Relaxed structures from a DFT study of the aqueous cleavage of the Si-H bond of Si(SiH3)3-H (a cluster model of silicon) by NH3; 3 further explicit waters

They can include metastable forms and fragments. Learned potentials proposed many of the starting structures.

The reactants' complex (19 H, 1 N, 3 O and 4 Si atoms, singlet), relaxed in B3LYP-D4 in a continuum of water:
27
pbc="F F F"
Si 1.566 0.949 1.305
Si -0.647 0.78 0.544
Si -2.078 0.558 2.388
Si -1.188 2.696 -0.696
H -0.805 -0.419 -0.322
N 0.325 -2.913 0.906
O 2.09 -1.972 -0.964
O 1.365 0.012 -2.679
O -1.313 -0.122 -3.331
H 1.669 2.117 2.22
H 2.511 1.159 0.177
H 1.978 -0.267 2.054
H -3.498 0.453 1.956
H -1.946 1.739 3.283
H -1.736 -0.661 3.168
H -2.561 2.602 -1.256
H -0.23 2.886 -1.817
H -1.121 3.894 0.182
H -0.639 -2.827 0.575
H 0.375 -2.405 1.792
H 0.473 -3.901 1.125
H 1.622 -0.674 -2.01
H 2.911 -1.775 -0.489
H 1.447 -2.303 -0.259
H 1.578 0.862 -2.265
H -1.782 -0.391 -2.527
H -0.365 -0.076 -3.059

The products' complex (19 H, 1 N, 3 O and 4 Si atoms, singlet), relaxed in B3LYP-D4 in a continuum of water:
27
pbc="F F F"
Si -0.281 1.217 1.472
Si -1.261 -0.123 -0.189
Si -3.187 -1.128 0.722
Si -1.888 1.242 -1.993
H 1.805 3.151 -1.296
N -0.067 -1.278 -0.765
O 2.334 0.018 -1.334
O 1.25 -2.471 1.764
O 3.175 -0.566 1.206
H 0.907 1.948 0.958
H -1.286 2.214 1.93
H 0.136 0.406 2.646
H -4.151 -0.096 1.192
H -2.831 -1.993 1.88
H -3.874 -1.977 -0.29
H -2.89 2.242 -1.538
H -0.714 1.966 -2.548
H -2.495 0.433 -3.084
H 1.442 -0.417 -1.213
H -0.36 -1.859 -1.554
H 0.317 -1.888 -0.032
H 2.124 3.131 -1.987
H 2.141 0.962 -1.442
H 0.682 -2.086 2.448
H 1.953 -1.794 1.615
H 4.067 -0.943 1.158
H 2.951 -0.312 0.275

An intermediate (19 H, 1 N, 3 O and 4 Si atoms, singlet), relaxed in B3LYP-D4 in a continuum of water:
27
pbc="F F F"
Si -0.822 0.194 -1.84
Si 0.036 -1.228 -0.179
Si -1.661 -2.247 1.084
Si 1.486 -2.821 -1.114
H -0.327 1.638 1.884
N 1.025 -0.191 0.968
O -2.802 1.953 1.583
O 0.625 3.237 0.214
O 2.666 1.59 -0.575
H 0.283 0.862 -2.573
H -1.592 -0.657 -2.783
H -1.723 1.221 -1.26
H -2.602 -1.237 1.625
H -1.061 -3.014 2.206
H -2.394 -3.178 0.188
H 0.711 -3.672 -2.052
H 2.58 -2.141 -1.853
H 2.071 -3.671 -0.045
H 0.403 0.614 1.43
H 1.781 0.323 0.463
H 1.459 -0.719 1.734
H -2.975 1.683 0.668
H -1.815 1.819 1.69
H 0.192 2.63 0.891
H -0.064 3.401 -0.448
H 2.571 1.362 -1.512
H 1.95 2.251 -0.398
